{"compound": "molybdenum disulfide (MoS₂)", "system": "two-dimensional crystal", "method": "rev-vdW-DF2", "ionization potential (IP) [eV]": 6.13}
{"compound": "InS", "system": "sheet", "method": "PBE+D3(BJ)", "ionization potential (IP) [eV]": 6.42}